DFT results

HSEsol run on rhombohedral MoNb4SSe9 (R3m), Sb substituting for Se (SbSe) (site 8 of 9), 11.1% Sb doping (remark: doubtful) finished: total magnetic moment per cell = 2.837 μ_B
GGA-PBEsol run on rhombohedral FrICl2 (R-3m), Se substituting for I (SeI), 1 out of 8 finished: total magnetic moment per cell = 1 μ_B, maximum site-projected spin moment = 0.439 μ_B
GGA-PBEsol run on monoclinic PdBaAsO5 (C2/c), C substituting for As (CAs), 1 out of 4 (remark: doubtful: the moment doesn't fit the electron count, so bands are partly filled on this k-mesh) finished: total magnetic moment per cell = 1.667 μ_B, maximum site-projected spin moment = 0.350 μ_B
PBEsol+D3 run on M-carbon (C), neutral lattice vacancy (VC) (site 4 of 4), cell size N_atoms = 32 finished: total magnetic moment per cell = 2 μ_B, maximum site-projected spin moment = 0.536 μ_B
GAM run on M'-YTaO4 (P2/c), Fe substituting for Ta, 1 in 4 finished: total magnetic moment per cell = 3 μ_B, maximum site-projected spin moment = 2.444 μ_B
HSE run on Hf3Cr2C2N3 (R3m), S substituting for N (site 1 of 3), 1 in 12 (remark: doubtful) finished: total magnetic moment per cell = 20.12 μ_B
r²SCAN run on rhombohedral HfPbSc2O6 (R3), Cd substituting for Sc (CdSc) (site 2 of 2), 1 out of 8 finished: total magnetic moment per cell = 1 μ_B, maximum site-projected spin moment = 0.172 μ_B
PBEsol+SOC run on beta-lithium phosphate (Pmn2_1), N substituting for O (NO) (site 3 of 3), 1 out of 16 finished: total magnetic moment per cell = 1 μ_B, maximum site-projected spin moment = 0.521 μ_B, maximum on-site orbital magnetic moment (absolute value) = 0.000 μ_B
LDA run on monoclinic LaCO (C2/m), B substituting for C (BC), 1 out of 8 finished: total magnetic moment per cell = 1 μ_B, maximum site-projected spin moment = 0.508 μ_B
AM05 run on monoclinic Zr2BiNaO6 (C2/m), neutral native Na interstitial (Na_i), cell size N_atoms = 30 finished: total magnetic moment per cell = 1 μ_B, maximum site-projected spin moment = 0.427 μ_B
GGA-PBEsol run on monoclinic H2CuSe2O6 (P2_1/c), Ag substituting for Cu (AgCu), 1 out of 4 (remark: not the ground state; doubtful: the cells may be in different spin or electronic states, so their differences needn't come from the stated change) finished: total magnetic moment per cell = 2 μ_B
SOGGA run on trigonal Zn2MgSe2Te (P3m1), Bi substituting for Se (BiSe) (site 4 of 4), 1 out of 12 (remark: doubtful) finished: total magnetic moment per cell = 0.245 μ_B, maximum site-projected spin moment = 0.058 μ_B
r²SCAN+rVV10 run on rhombohedral ordered Rb0.5K0.5PbI3 (R3), neutral native K interstitial (K_i), cell size N_atoms = 30 (remark: doubtful) finished: total magnetic moment per cell = 0.333 μ_B, maximum site-projected spin moment = 0.044 μ_B
r²SCAN run on trigonal Ba3Fe3Si2NbO14 (P321), Ga substituting for Si (GaSi), 1 out of 4 (remark: not the ground state) finished: total magnetic moment per cell = 29 μ_B, maximum site-projected spin moment = 3.858 μ_B
TASK run on Fe3Al2Si3 (P-1), Se substituting for Si (11-fold site), 1 in 12 (remark: doubtful) finished: total magnetic moment per cell = 2 μ_B, maximum site-projected spin moment = 1.011 μ_B
GGA-PBEsol run on tetragonal strontium hafnate, Ru substituting for Sr (RuSr), 1 out of 6 finished: total magnetic moment per cell = 3.997 μ_B, maximum site-projected spin moment = 3.198 μ_B
r²SCAN run on monoclinic V3Ba2O9 (P2_1), Y substituting for vanadium (Y_V) (site 1 of 3), 1 out of 6 finished: total magnetic moment per cell = 0.000 μ_B
r²SCAN run on rhombohedral Al4Ga3P4As3 (R3m), S substituting for P (SP) (site 2 of 4), 1 out of 12 (remark: doubtful) finished: total magnetic moment per cell = 0.266 μ_B, maximum site-projected spin moment = 0.018 μ_B
r²SCAN run on monoclinic VKS2O8 (C2/m), neutral native vanadium interstitial, cell size N_atoms = 36 finished: total magnetic moment per cell = 11 μ_B, maximum site-projected spin moment = 2.393 μ_B
TASK run on half-Heusler PtTiGe, Li substituting for Pt (LiPt), 1 out of 8 finished: total magnetic moment per cell = 1 μ_B, maximum site-projected spin moment = 0.141 μ_B
GGA-PBEsol run on triclinic Cr5TlSe8 (P-1), Ti substituting for Cr (TiCr) (site 1 of 3), 1 out of 10 finished: total magnetic moment per cell = 26 μ_B, maximum site-projected spin moment = 2.850 μ_B
GGA-PBEsol run on orthorhombic Ga2Ca2O5 (Ima2), C substituting for O (CO) (4-fold site), 1 out of 20 finished: total magnetic moment per cell = 2 μ_B
r²SCAN+D3(BJ) run on trigonal ordered In0.75Ga0.25Se (P3m1), Hg substituting for Ga (HgGa), 1 out of 4 (remark: doubtful: the moment doesn't fit the electron count, so bands are partly filled on this k-mesh) finished: total magnetic moment per cell = 0.557 μ_B, maximum site-projected spin moment = 0.035 μ_B
GGA-PBEsol run on GaCrB2O6 (R-3), Zn-on-B substitution, 1/8 substitution finished: total magnetic moment per cell = 11 μ_B, maximum site-projected spin moment = 2.720 μ_B